DFT results

NaMgAl3TiSi2O12 in C2 was studied in r2SCAN, where its density equals 3.14 g/cm3, its energy above the convex hull of competing phases equals 27 meV/atom and its atomization energy per atom equals 6.20 eV/atom.
AgAu2Sc2InO6 in #12 was studied in HSEsol, where its average volume per atom equals 13.8 A^3/atom.
Within r2SCAN, BiSb3O6 in #2 is found to have a K0 of 27 GPa.
Within r2SCAN+rVV10, CsIn2Te4 in #2 is found to have a density of 5.07 g/cm3 and an atomization energy per atom of 2.92 eV/atom.
Within r2SCAN+rVV10, La3CoC4 in #12 is found to have a shear modulus of 35 GPa and a Young's modulus E of 95 GPa.
Mg4NiRh6As6 in #131 was studied in r2SCAN, where its net spin moment equals 0.00 μB/atom.
In experiments on Cu(NO3)2 (phase not stated), the formation enthalpy is -303 kJ/mol (298 K). Within r2SCAN+U+rVV10, copper nitrate (Cu(NO3)2) in #2 is found to have a heat of formation of -0.41 eV/atom.
Within r2SCAN, GdIr3Sn2 in #183 is found to have a K0 of 149 GPa.
Within an optimally tuned hybrid with spin-orbit coupling, Sr24MnNbW6N32 in Cm is found to have a theoretical bandgap energy of 2.18 eV.
Within r2SCAN, HfZr2TiSi6Se2 in #99 is found to have a K0 of 110 GPa.
SrCaU2O8 in C2/m was studied in r2SCAN, where its heat of formation equals -3.46 eV/atom.
Au7Cd in I4/mmm was studied in r2SCAN, where its heat of formation equals -0.08 eV/atom.